Computed values

formula	symmetry	system	method	result
RbYAs4O12	C2/c	-	the Bethe-Salpeter equation (on r2SCAN's bands)	binding energy of the lowest singlet exciton by the Bethe-Salpeter equation 0.945 eV; height of the first bright exciton above the lowest singlet 119 meV; separation of the lowest singlet from the first that isn't dark 119 meV; total oscillator strength of the first bright exciton 0.18 per nm³; best-polarised oscillator strength of the first bright exciton 0.55 per nm³; height of the lowest singlet exciton above the lowest triplet 332.0 meV
hexagonal NiMn3Zr2	#194	-	r2SCAN	magnetic moment 1.30 μB per atom
monoclinic SnZnLi2S4	#7	-	AMSET without the carriers' screening of phonons (r2SCAN's bands fitted to HSE06's, with spin-orbit coupling)	mobility of electrons at 900 K by AMSET 7 cm²/(V s); peak power factor with electrons at 900 K by AMSET 3.2 μW/(cm K²); Seebeck coefficient with 10¹⁹ electrons per cm³ at 900 K by AMSET -384 μV/K; peak figure of merit with electrons at 900 K for an assumed lattice 0.24; mobility of electrons at 900 K by AMSET along the second-best axis 7 cm²/(V s); rate at which polar phonons scatter electrons in the pure crystal at 900 K 324.4 per ps
monoclinic Nb2TiZnO8	#15	gap: G0W0	the Bethe-Salpeter equation (on r2SCAN's bands, from G0W0's gap)	calculated photon energy of the first bright exciton (counted from G0W0's gap) 4.23 eV